compound	symmetry	system	theory	remark	result
anti-rutile NTi2	-	(001) single crystal, in-plane transport perpendicular to [100], fully diffuse surface scattering (p = 0)	r2SCAN + a Boltzmann size-effect model	not checked against measurements; its bulk resistivity comes from a calculation that missed its lab check	resistivity at 295 K for a film thickness of 5 nm 61.4 uOhm cm; resistivity at 295 K for a film thickness of 10 nm 49.3 uOhm cm; resistivity at 295 K for a film thickness of 20 nm 43.1 uOhm cm
Heusler InNi2Sc	-	monocrystalline, zero surface specularity, mean over crystallographic orientations	r2SCAN + a Boltzmann size-effect model	not checked against measurements; its bulk resistivity comes from a calculation that missed its lab check	resistivity at 295 K for a film thickness of 5 nm 24.5 uOhm cm; resistivity at 295 K for a film thickness of 10 nm 19.4 uOhm cm; resistivity at 295 K for a film thickness of 20 nm 16.9 uOhm cm; resistivity at 295 K for a film thickness of 50 nm 15.5 uOhm cm
orthorhombic CuMg2	Fddd	top-surface normal (011), J ∥ [100], single crystal, p = 0, cell setting a < b < c	r2SCAN + a Boltzmann size-effect model	not checked against measurements; its bulk resistivity comes from a calculation that missed its lab check	resistivity at 295 K for a film thickness of 5 nm 13.7 uOhm cm; resistivity at 295 K for a film thickness of 10 nm 9.82 uOhm cm; resistivity at 295 K for a film thickness of 20 nm 7.62 uOhm cm
tetragonal Al2CaZn2	I4/mmm	single-crystalline, (111) top surface, I ∥ [1-10], specularity parameter p = 0 at all surfaces	r2SCAN + a Boltzmann size-effect model	not checked against measurements; its bulk resistivity comes from a calculation that missed its lab check	resistivity at 295 K for a film thickness of 5 nm 18.9 uOhm cm; resistivity at 295 K for a film thickness of 10 nm 13.5 uOhm cm; resistivity at 295 K for a film thickness of 20 nm 10.5 uOhm cm
B19 IrW	Pmma	single-crystalline, (001) top surface, I ∥ [010], specularity parameter p = 0 at all surfaces	r2SCAN + a Boltzmann size-effect model	not checked against measurements; its bulk resistivity comes from a calculation that missed its lab check	resistivity at 295 K for a film thickness of 5 nm 16.3 uOhm cm; resistivity at 295 K for a film thickness of 10 nm 14.3 uOhm cm; resistivity at 295 K for a film thickness of 20 nm 13.0 uOhm cm
orthorhombic Ca2MgPd2	Immm	monocrystalline, zero surface specularity, mean over crystallographic orientations	r2SCAN with spin–orbit coupling + a Boltzmann size-effect model	not checked against measurements; its bulk resistivity comes from a calculation that missed its lab check	resistivity at 295 K for a film thickness of 5 nm 21.0 uOhm cm; resistivity at 295 K for a film thickness of 10 nm 14.7 uOhm cm; resistivity at 295 K for a film thickness of 20 nm 11.1 uOhm cm; resistivity at 295 K for a film thickness of 50 nm 8.79 uOhm cm
cubic Ag2GeLi	Fm-3m	single-crystalline, (001) top surface, I ∥ [110], specularity parameter p = 0 at all surfaces	r2SCAN + a Boltzmann size-effect model	not checked against measurements; its bulk resistivity comes from a calculation that missed its lab check; the phonons aren't converged	resistivity at 295 K for a film thickness of 5 nm 25.1 uOhm cm; resistivity at 295 K for a film thickness of 10 nm 19.4 uOhm cm; resistivity at 295 K for a film thickness of 20 nm 16.2 uOhm cm
tetragonal Si2W	-	(110) single crystal, in-plane transport perpendicular to [1-11], fully diffuse surface scattering (p = 0)	r2SCAN + a Boltzmann size-effect model	not checked against measurements; its bulk resistivity comes from a calculation that missed its lab check	resistivity at 295 K for a film thickness of 5 nm 45.3 uOhm cm; resistivity at 295 K for a film thickness of 10 nm 30.2 uOhm cm; resistivity at 295 K for a film thickness of 20 nm 21.5 uOhm cm
cubic AlLi2Pd	F-43m	single-crystalline, (111) top surface, I ∥ [10-1], specularity parameter p = 0 at all surfaces	r2SCAN + a Boltzmann size-effect model	not checked against measurements; its bulk resistivity comes from a calculation that missed its lab check	resistivity at 295 K for a film thickness of 5 nm 15.3 uOhm cm; resistivity at 295 K for a film thickness of 10 nm 11.4 uOhm cm; resistivity at 295 K for a film thickness of 20 nm 9.34 uOhm cm
Pd2B	Pnnm	(010) top surface, current in that plane and perpendicular to [001], single crystal with fully diffuse surfaces	r2SCAN + a Boltzmann size-effect model	not checked against measurements; its bulk resistivity comes from a calculation that missed its lab check	resistivity at 295 K for a film thickness of 5 nm 31.9 uOhm cm; resistivity at 295 K for a film thickness of 10 nm 20.6 uOhm cm; resistivity at 295 K for a film thickness of 20 nm 14.8 uOhm cm
L21 GeNi2Zn	-	single-crystalline, (111) top surface, I ∥ [10-1], specularity parameter p = 0 at all surfaces	r2SCAN + a Boltzmann size-effect model	not checked against measurements; its bulk resistivity comes from a calculation that missed its lab check	resistivity at 295 K for a film thickness of 5 nm 21.8 uOhm cm; resistivity at 295 K for a film thickness of 10 nm 18.0 uOhm cm; resistivity at 295 K for a film thickness of 20 nm 16.0 uOhm cm
CrB-type BW	-	single-crystalline, (110) top surface, I ∥ [001], specularity parameter p = 0 at all surfaces	r2SCAN + a Boltzmann size-effect model	not checked against measurements; its bulk resistivity comes from a calculation that missed its lab check	resistivity at 295 K for a film thickness of 5 nm 17.2 uOhm cm; resistivity at 295 K for a film thickness of 10 nm 13.9 uOhm cm; resistivity at 295 K for a film thickness of 20 nm 12.3 uOhm cm